Calculated properties

At the r2SCAN meta-GGA level, In2 Ni4 Sr1 (space group I4/mcm, no. 140) shows a shear modulus of 34.2 GPa, a Young's modulus of 90.7 GPa, a Poisson ratio of 0.33, a density of 7.47 g/cm³, a hydrostatic bulk modulus of 86.3 GPa and a universal anisotropy index of 0.07. According to r2SCAN meta-GGA, Fe2 Ni1 V1 (space group P4/mmm, no. 123) has a shear modulus of 80.8 GPa, a Young's modulus of 210 GPa, a Poisson ratio of 0.30, a density of 7.91 g/cm³, a hydrostatic bulk modulus of 173 GPa and a universal anisotropy index of 2.9. As measured, Ca3(BO3)2 (takedaite, R-3c) has a density of 3.1 g/cm³ (measured specific gravity). At the r2SCAN meta-GGA level, Ca3(BO3)2 (space group Pnnm) shows a shear modulus of 49.5 GPa, a Young's modulus of 128 GPa, a Poisson ratio of 0.29, a density of 2.90 g/cm³, a hydrostatic bulk modulus of 101 GPa and a universal anisotropy index of 0.36. At the r2SCAN meta-GGA level, F7 Si1 Y1 (space group P21, no. 4) shows a shear modulus of 44.3 GPa, a Young's modulus of 111 GPa, a Poisson ratio of 0.25, a density of 3.74 g/cm³, a hydrostatic bulk modulus of 67.6 GPa and a universal anisotropy index of 1.9. At the r2SCAN meta-GGA level, Fe1 Ir2 Zn1 (space group P4/mmm, no. 123) shows a shear modulus of 108 GPa, a Young's modulus of 282 GPa, a Poisson ratio of 0.31, a density of 15.5 g/cm³, a hydrostatic bulk modulus of 247 GPa and a universal anisotropy index of 0.71. At the r2SCAN meta-GGA level, Ga1 Sr2 Zn1 (space group P21/m, no. 11) shows a shear modulus of 9.3 GPa, a Young's modulus of 25.2 GPa, a Poisson ratio of 0.36, a density of 4.15 g/cm³, a hydrostatic bulk modulus of 29.0 GPa and a universal anisotropy index of 30. According to r2SCAN meta-GGA, Al1 Ga3 Pd4 Sr2 (space group P-4m2, no. 115) has a shear modulus of 20.5 GPa, a Young's modulus of 57.1 GPa, a Poisson ratio of 0.39, a density of 6.97 g/cm³, a hydrostatic bulk modulus of 86.9 GPa and a universal anisotropy index of 1.6. According to r2SCAN meta-GGA, La3 Pd2 Y2 (space group C2/m, no. 12) has a shear modulus of 18.2 GPa, a Young's modulus of 47.5 GPa, a Poisson ratio of 0.31, a density of 6.43 g/cm³, a hydrostatic bulk modulus of 39.0 GPa and a universal anisotropy index of 0.73. According to r2SCAN meta-GGA, Ca3 Mo1 N4 (space group Pmn21, no. 31) has a shear modulus of 30.5 GPa, a Young's modulus of 82.0 GPa, a Poisson ratio of 0.35, a density of 3.46 g/cm³, a hydrostatic bulk modulus of 81.7 GPa and a universal anisotropy index of 2.5. At the r2SCAN meta-GGA level, Ni2 Rh7 Y3 (space group R-3m, no. 166) shows a shear modulus of 64.1 GPa, a Young's modulus of 171 GPa, a Poisson ratio of 0.34, a density of 9.28 g/cm³, a hydrostatic bulk modulus of 176 GPa and a universal anisotropy index of 0.55. At the r²SCAN+rVV10 level, Bi2 Rh1 Y1 (space group I4/mmm, no. 139) shows a shear modulus of 26.0 GPa, a Young's modulus of 69.9 GPa, a Poisson ratio of 0.35, a density of 10.3 g/cm³, a hydrostatic bulk modulus of 75.0 GPa and a universal anisotropy index of 0.67. According to r2SCAN meta-GGA, Al3 La2 Rh2 (space group C2/m, no. 12) has a shear modulus of 36.1 GPa, a Young's modulus of 95.6 GPa, a Poisson ratio of 0.32, a density of 6.41 g/cm³, a hydrostatic bulk modulus of 89.5 GPa and a universal anisotropy index of 1.2. At the r2SCAN meta-GGA level, TiVMo (space group Imma) shows a shear modulus of 52.1 GPa, a Young's modulus of 143 GPa, a Poisson ratio of 0.37, a density of 6.87 g/cm³, a hydrostatic bulk modulus of 182 GPa and a universal anisotropy index of 0.19. Measurements on Al5 Co2 (P63/mmc) find a density of 4.329 g/cm³ (X-ray). According to r2SCAN meta-GGA, Al5 Co2 (space group P63/mmc, no. 194) has a shear modulus of 94.7 GPa, a Young's modulus of 231 GPa, a Poisson ratio of 0.22, a density of 4.45 g/cm³, a hydrostatic bulk modulus of 139 GPa and a universal anisotropy index of 0.09. According to r2SCAN meta-GGA, TiCu5Sn2 (space group P4/mmm) has a shear modulus of 40.9 GPa, a Young's modulus of 111 GPa, a Poisson ratio of 0.36, a density of 8.56 g/cm³, a hydrostatic bulk modulus of 129 GPa and a universal anisotropy index of 1.5. According to r2SCAN meta-GGA, YIrF7 (space group P21/c) has a shear modulus of 31.2 GPa, a Young's modulus of 78.9 GPa, a Poisson ratio of 0.26, a density of 5.40 g/cm³, a hydrostatic bulk modulus of 53.9 GPa and a universal anisotropy index of 2.4. At the r2SCAN meta-GGA level, LaNi2Al3 (space group Cmcm) shows a shear modulus of 61.4 GPa, a Young's modulus of 154 GPa, a Poisson ratio of 0.26, a density of 5.54 g/cm³, a hydrostatic bulk modulus of 105 GPa and a universal anisotropy index of 0.30. At the r2SCAN meta-GGA level, Cl1 Cu6 O8 Y1 (space group Fm-3m, no. 225) shows a shear modulus of 54.8 GPa, a Young's modulus of 147 GPa, a Poisson ratio of 0.34, a density of 5.45 g/cm³, a hydrostatic bulk modulus of 157 GPa and a universal anisotropy index of 0.07. According to r2SCAN meta-GGA, Al1 Cu8 Zn2 (space group C2/m, no. 12) has a shear modulus of 48.6 GPa, a Young's modulus of 131 GPa, a Poisson ratio of 0.35, a density of 8.36 g/cm³, a hydrostatic bulk modulus of 148 GPa and a universal anisotropy index of 4.0. According to r2SCAN meta-GGA, B4 Cr1 La1 (space group Pbam, no. 55) has a shear modulus of 160 GPa, a Young's modulus of 370 GPa, a Poisson ratio of 0.15, a density of 5.89 g/cm³, a hydrostatic bulk modulus of 178 GPa and a universal anisotropy index of 0.23. At the r2SCAN meta-GGA level, Nd1 Zn5 (space group P6/mmm, no. 191) shows a shear modulus of 45.8 GPa, a Young's modulus of 117 GPa, a Poisson ratio of 0.28, a density of 7.57 g/cm³, a hydrostatic bulk modulus of 87.1 GPa and a universal anisotropy index of 0.73. According to r2SCAN meta-GGA, Fe6 Sn6 Zr1 (space group P6/mmm, no. 191) has a shear modulus of 67.0 GPa, a Young's modulus of 168 GPa, a Poisson ratio of 0.26, a density of 8.50 g/cm³, a hydrostatic bulk modulus of 114 GPa and a universal anisotropy index of 0.28. At the r2SCAN meta-GGA level, Pt1 Sb1 Sc2 (space group Amm2, no. 38) shows a shear modulus of 48.0 GPa, a Young's modulus of 124 GPa, a Poisson ratio of 0.30, a density of 7.95 g/cm³, a hydrostatic bulk modulus of 100 GPa and a universal anisotropy index of 0.54. According to r2SCAN meta-GGA, Co3 Ni2 (space group P4/mmm, no. 123) has a shear modulus of 97.4 GPa, a Young's modulus of 255 GPa, a Poisson ratio of 0.31, a density of 9.16 g/cm³, a hydrostatic bulk modulus of 219 GPa and a universal anisotropy index of 2.7.